rhombohedral InAsF<sub>6</sub> (space group R-3) was studied in HSE, where its theoretical least direct gap equals 4.95 eV.